We ran ωB97M-V//ωB97X-D3(BJ) on the gas-phase dissociation c-C4H3F5 → C4H2F5 (SMILES FC1[CH]C(F)(F)C1(F)F) + H (parent molecule: 1,1,2,2,3-pentafluorocyclobutane) (remark: not checked against measurements) and found that its BDE at 0 K is 4.39 eV.
We ran B2GP-PLYP-D3(BJ)//ωB97X-D3(BJ) on the gas-phase dissociation Ru(CO)2(PMe3) → Ru(CO)2 + PMe3 (remark: not checked against measurements) and found that its BDE at 0 K is 2.15 eV.
When the gas-phase dissociation GeMeF2 → GeMeF + F is calculated with r²SCAN-D4//ωB97X-D3(BJ) (remark: not checked against measurements), the BDE at 0 K is 4.07 eV.
We ran PBE0-D3(BJ)//ωB97X-D3(BJ) on the gas-phase dissociation ZnH(iPr) → Zn(iPr) + H (remark: not checked against measurements) and found that its BDE at 0 K is 3.08 eV.
We ran ωB97M-V//ωB97X-D3(BJ) on the gas-phase dissociation CF3OH → CF3O + H (parent molecule: trifluoromethanol) (remark: not checked against measurements) and found that its BDE at 0 K is 5.00 eV.
We ran CCSD(T)//ωB97X-D3(BJ) on the gas-phase dissociation RhCl2Br → RhCl2 + Br (remark: not checked against measurements; a ground state's spin is unsure) and found that its BDE at 0 K is 1.65 eV.
We ran r²SCAN-D4//ωB97X-D3(BJ) on the gas-phase dissociation Ga(iPr)3 → Ga(iPr)2 + iPr (remark: not checked against measurements) and found that its BDE at 0 K is 2.45 eV.
We ran ωB97M-V//ωB97X-D3(BJ) on the SnCl₂ + CO dissociation channel of the isolated SnCl₂(CO) molecule (remark: not checked against measurements) and found that its BDE at 0 K is 0.17 eV.
We ran PBE0-D3(BJ)//ωB97X-D3(BJ) on the gas-phase dissociation W(CO)(NO) → W(NO) + CO (remark: not checked against measurements; a ground state's spin is unsure) and found that its BDE at 0 K is 1.76 eV.
When the gas-phase dissociation InCl3(NH3) → InCl3 + NH3 is calculated with ωB97M-V//ωB97X-D3(BJ) (remark: not checked against measurements), the BDE at 0 K is 1.23 eV.
We ran PBE0-D3(BJ)//ωB97X-D3(BJ) on the gas-phase dissociation AlMe2(NH2) → AlMe2 + NH2 (remark: not checked against measurements) and found that its BDE at 0 K is 4.48 eV.
We ran PBE0-D3(BJ)//ωB97X-D3(BJ) on the gas-phase dissociation Ge(CH2Ph)Cl3 → Ge(CH2Ph)Cl2 + Cl (remark: not checked against measurements) and found that its BDE at 0 K is 3.90 eV.
We ran CCSD(T)//ωB97X-D3(BJ) on the splitting of a free GeH₂(NH₃) molecule into neutral GeH(NH₃) and H fragments (remark: not checked against measurements) and found that its BDE at 0 K is 3.03 eV.
We ran r²SCAN-D4//ωB97X-D3(BJ) on the gas-phase dissociation AlH3(PMe3) → AlH2(PMe3) + H (remark: not checked against measurements) and found that its BDE at 0 K is 3.40 eV.
We ran ωB97M-V//ωB97X-D3(BJ) on the gas-phase dissociation S3 → S2 + S (parent molecule: trisulfur) (remark: not checked against measurements) and found that its BDE at 0 K is 2.52 eV.
When the BH₃ + NH₃ dissociation channel of the isolated BH₃(NH₃) molecule is calculated with ωB97M-V//ωB97X-D3(BJ) (remark: not checked against measurements), the BDE at 0 K is 1.14 eV.